{"formula": "copper", "sg": "Fm3̄m, #225", "case": "ordered alloy with gold at a site fraction x = 1/16 on the copper sublattice, neutral Cu15Au cell of symmetry Im-3m, in tension along [110], other stresses relaxed", "xc": "DFT (r2SCAN)", "volumetric strain at a tensile strain of 10% [%]": 1.4}
{"formula": "nickel", "sg": "Fm3̄m, #225", "case": "in shear on (001) along [110], other stresses relaxed", "xc": "DFT (PBEsol)", "remark": "past the first instability in PBEsol", "volume strain εV under 17.5% applied shear strain [%]": 2.2, "volume strain εV under 21% applied shear strain [%]": 3.0, "volume strain εV under 24.5% applied shear strain [%]": 3.8, "volume strain εV under 28% applied shear strain [%]": 4.4}
{"formula": "germanium", "sg": "Fd3̄m, #227", "case": "ordered alloy with silicon at a site fraction x = 1/32 on the germanium sublattice, neutral Ge31Si cell of symmetry I-43m, in tension along [111], other stresses relaxed", "xc": "DFT (r2SCAN)", "volumetric strain at a tensile strain of 15% [%]": 12.2, "volumetric strain at a tensile strain of 17.5% [%]": 14.5, "volumetric strain at a tensile strain of 20% [%]": 17.0}